DFT results

Within r2SCAN, for the best-conducting or the mean polarisation, MgTiON [P4/mmm, no. 123] is found to have a ħω_p of the lowest plasmon (most conductive polarisation or polarisation average) of 2.37 eV.